Computed values

Ta2ReMoS8 (Cm)
functional: r2SCAN+rVV10
remark: doubtful: it includes the strain energy of another functional's geometry
mixing enthalpy with respect to Pm TaMoS4 and Pm TaReS4: -10.14 meV/atom